Calculated properties

| formula | symmetry | system | functional | computed electronic band gap [eV] |
|---|---|---|---|---|
| Hf4ZrNbN6 | P3m1 | +1.5% biaxial strain in the (0001) plane | r2SCAN | 0.00 |